Calculated properties

When CrGaAl (P4₂/mmc, #131) is calculated with DFT-r2SCAN, the avg. Bader vol. (Cr) is 14.6 Å^3, the avg. Bader vol. (Ga) is 22.0 Å^3 and the avg. Bader vol. (Al) is 14.9 Å^3.
When Ti3TaN4 (Pm-3m) is calculated with DFT-r2SCAN, the avg. Bader vol. (Ti) is 7.9 Å^3, the avg. Bader vol. (Ta) is 10.3 Å^3 and the avg. Bader vol. (N) is 11.1 Å^3.
When LiSb₃O₄I₂ (Amm2, #38) is calculated with DFT-r2SCAN, the avg. Bader vol. (Li) is 4.0 Å^3, the avg. Bader vol. (Sb) is 18.1 Å^3, the avg. Bader vol. (O) is 14.0 Å^3 and the avg. Bader vol. (I) is 40.3 Å^3.
We ran DFT-r2SCAN on RaBi₂F₈ (C2/m, #12) and found that its avg. Bader vol. (Ra) is 26.7 Å^3, its avg. Bader vol. (Bi) is 16.0 Å^3 and its avg. Bader vol. (F) is 14.2 Å^3.
When BaZnSiS4 (Fdd2) is calculated with r²SCAN+rVV10, the avg. Bader vol. (Ba) is 26.6 Å^3, the avg. Bader vol. (Zn) is 13.5 Å^3, the avg. Bader vol. (Si) is 5.7 Å^3 and the avg. Bader vol. (S) is 31.0 Å^3.
When Ba(OH)Br (P6₃mc, #186) is calculated with DFT-r2SCAN, the avg. Bader vol. (Ba) is 27.1 Å^3, the avg. Bader vol. (O) is 19.9 Å^3, the avg. Bader vol. (H) is 3.4 Å^3 and the avg. Bader vol. (Br) is 43.2 Å^3.
When Li2PbSiS4 (I-42m) is calculated with DFT-r2SCAN, the avg. Bader vol. (Li) is 3.8 Å^3, the avg. Bader vol. (Pb) is 24.7 Å^3, the avg. Bader vol. (Si) is 5.5 Å^3 and the avg. Bader vol. (S) is 31.3 Å^3.
When SrCuSn (Imm2, #44) is calculated with DFT-r2SCAN, the avg. Bader vol. (Sr) is 19.6 Å^3, the avg. Bader vol. (Cu) is 21.7 Å^3 and the avg. Bader vol. (Sn) is 32.9 Å^3.
We ran DFT-r2SCAN on LaMg6Cu6 (Immm) and found that its avg. Bader vol. (La) is 24.7 Å^3, its avg. Bader vol. (Mg) is 7.7 Å^3 and its avg. Bader vol. (Cu) is 25.0 Å^3.
We ran DFT-r2SCAN on MnAuSb₂ (Pm, #6) and found that its avg. Bader vol. (Mn) is 13.7 Å^3, its avg. Bader vol. (Au) is 22.9 Å^3 and its avg. Bader vol. (Sb) is 25.6 Å^3.
When Pa₃UN₇ (Cmcm, #63) is calculated with DFT-r2SCAN, the avg. Bader vol. (Pa) is 16.3 Å^3, the avg. Bader vol. (U) is 15.4 Å^3 and the avg. Bader vol. (N) is 13.1 Å^3.
We ran r²SCAN+rVV10 on HfS₃ (Cmcm, #63) and found that its avg. Bader vol. (Hf) is 11.8 Å^3 and its avg. Bader vol. (S) is 23.9 Å^3.